{"formula": "In₂AmTe₄ (indium americium telluride)", "sg": "Cccm", "xc": "r2SCAN+rVV10", "average net Bader charge per In atom [e]": 0.81, "average net Bader charge per Am atom [e]": 1.38, "average net Bader charge per Te atom [e]": -0.75}
{"formula": "Cs3CeAc3Te8", "sg": "R-3m", "xc": "r2SCAN+rVV10", "average net Bader charge per Cs atom [e]": 0.78, "average net Bader charge per Ce atom [e]": 1.73, "average net Bader charge per Ac atom [e]": 1.92, "average net Bader charge per Te atom [e]": -1.23}
{"formula": "Rb₃Be₂F₈ (rubidium beryllium fluoride)", "sg": "R-3m", "xc": "r²SCAN", "average net Bader charge per Rb atom [e]": 0.92, "average net Bader charge per Be atom [e]": 1.78, "average net Bader charge per F atom [e]": -0.79}
{"formula": "TaW₂MoB₄ (tantalum tungsten molybdenum boride)", "sg": "Pmm2", "xc": "r²SCAN", "average net Bader charge per Ta atom [e]": 1.33, "average net Bader charge per W atom [e]": 0.70, "average net Bader charge per Mo atom [e]": 0.75, "average net Bader charge per B atom [e]": -0.87}
{"formula": "SrAg₂Te₂ (strontium silver telluride)", "sg": "Pnma", "xc": "r2SCAN+rVV10", "average net Bader charge per Ag atom [e]": 0.07, "average net Bader charge per Sr atom [e]": 1.51, "average net Bader charge per Te atom [e]": -0.82}
{"formula": "pyrite-type rhodium dioxide", "xc": "r²SCAN", "average net Bader charge per Rh atom [e]": 1.65, "average net Bader charge per O atom [e]": -0.83}
{"formula": "Mn2CoAl", "sg": "P4mm", "xc": "r²SCAN", "average net Bader charge per Mn atom [e]": 0.01, "average net Bader charge per Co atom [e]": -1.23, "average net Bader charge per Al atom [e]": 1.21}
{"formula": "Na3DyCl6", "sg": "P21/c", "xc": "r2SCAN+rVV10", "average net Bader charge per Na atom [e]": 0.89, "average net Bader charge per Dy atom [e]": 2.13, "average net Bader charge per Cl atom [e]": -0.80}
{"formula": "Ba₂As₆O₁₁", "sg": "P1", "xc": "r²SCAN", "average net Bader charge per Ba atom [e]": 1.69, "average net Bader charge per As atom [e]": 1.73, "average net Bader charge per O atom [e]": -1.25}
{"formula": "Ti4C2SbSe", "sg": "P-6m2", "xc": "r²SCAN", "average net Bader charge per Ti atom [e]": 1.56, "average net Bader charge per C atom [e]": -2.08, "average net Bader charge per Sb atom [e]": -0.92, "average net Bader charge per Se atom [e]": -1.17}
{"formula": "CaAu₂ZnGa₂ intermetallic", "sg": "P-3m1", "xc": "r²SCAN", "average net Bader charge per Ca atom [e]": 1.45, "average net Bader charge per Au atom [e]": -1.17, "average net Bader charge per Zn atom [e]": 0.45, "average net Bader charge per Ga atom [e]": 0.22}
{"formula": "Pr2AuP3", "sg": "Pnma", "xc": "r²SCAN", "average net Bader charge per Pr atom [e]": 1.72, "average net Bader charge per Au atom [e]": -0.50, "average net Bader charge per P atom [e]": -0.98}
{"formula": "LiTlGe₂Cl₆", "sg": "C2/c", "xc": "r2SCAN+rVV10", "average net Bader charge per Li atom [e]": 0.92, "average net Bader charge per Tl atom [e]": 0.78, "average net Bader charge per Ge atom [e]": 1.15, "average net Bader charge per Cl atom [e]": -0.67}
{"formula": "Cr2GaC", "sg": "R3m", "xc": "r²SCAN", "average net Bader charge per Cr atom [e]": 0.93, "average net Bader charge per Ga atom [e]": -0.34, "average net Bader charge per C atom [e]": -1.53}
{"formula": "Mg3AgZn2", "sg": "Cmmm", "xc": "r²SCAN", "average net Bader charge per Mg atom [e]": 1.55, "average net Bader charge per Ag atom [e]": -1.70, "average net Bader charge per Zn atom [e]": -1.47}
{"formula": "NaLaP₂O₇", "sg": "Pnma", "xc": "r²SCAN", "average net Bader charge per Na atom [e]": 0.91, "average net Bader charge per La atom [e]": 2.34, "average net Bader charge per P atom [e]": 3.87, "average net Bader charge per O atom [e]": -1.57}